First-principles data

PBEsol on HSE06 geometries gives the germanium–vacancy pair (Ge_{C}–Va_{C}) in cubic diamond (C) (charge +1, spin 1/2, about C2h symmetry, nucleus: C with 4 C at 1.53 to 1.55 Å, 2.44 Å from the atom with the most spin, mean of 4 alike) an isotropic ¹³C hyperfine coupling a of 6.73 MHz, an axial ¹³C hyperfine coupling b (A∥ = a + 2b) of 2.42 MHz and a net spin on the atom (in its Voronoi cell) of 0.016 electrons.

HSE gives the gallium-scandium pair (Ga_{Si}–Sc_{Si}) in 4H-SiC (4H polytype, charge -1, spin 1/2, on the hexagonal site of Si and the quasi-cubic site of Si, about Cs symmetry, nucleus: C with 4 Si at 1.87 to 1.90 Å, 2.82 Å from the atom with the most spin, mean of 2 alike) an isotropic ¹³C hyperfine coupling a of 14.0 MHz, an axial ¹³C hyperfine coupling b (A∥ = a + 2b) of 6.30 MHz, a net spin on the atom (in its Voronoi cell) of 0.055 electrons, a net s spin on the atom (in its PAW sphere) of 0.003 electrons and a net p spin on the atom (in its PAW sphere) of 0.033 electrons.